Calculated properties

a (11-20)-oriented hexagonal YMgPd surface (P-62m, no. 189) was studied in r²SCAN, where its surface energy σ equals 1.08 J/m^2.